First-principles data

V2Pt3S6Se4 in P3m1, no. 156, fixed Nb2Pt3S6Se4 cell by rev-vdW-DF2 => near-Fermi-level density of states (DOS, window half-width ≈ 0.4 eV) 0.419 states/eV per atom, spin polarization near E_F 61.49 %, highest spin magnetic moment among all atomic sites 1.272 μB
La3Y3P2As4 in C2, no. 5, uniaxial strain ε = +3% along [010] by hybrid DFT (HSE06) => near-Fermi-level density of states (DOS, window half-width ≈ 0.4 eV) 0.059 states/eV per atom